Compound, Theory, Remark, Computed Tauc gap energy ET [eV], Refractive index at 633 nm
amorphous Si0.9Sr0.1O1.9, r2SCAN with HSE06's shift, a learned potential made the glass, 7.085, 1.496
"amorphous Al2O3-SiO2 (36.1 mol% Al2O3, balance SiO2)", r2SCAN with HSE06's shift, a learned potential made the glass, 6.347, 1.576
"amorphous ZrO2-MgO (43 mol% MgO, balance ZrO2)", r2SCAN with HSE06's shift, a learned potential made the glass, 5.387, 2.007
"amorphous In2O3-ZnO-WO3 (33.8 mol% ZnO and 19.1 mol% WO3, balance In2O3)", r2SCAN with HSE06's shift, a learned potential made the glass, 2.916, 2.119